neodymium rhodium antimonide (NdRh6Sb4) [P-6m2, no. 187], (20-21) slab / RPBE / O adsorption energy (RPBE): -0.33 eV / RPBE E_ad(CO): -2.22 eV / relative adsorption energy E_ad(O) − E_ad(CO) at the RPBE level: 1.89 eV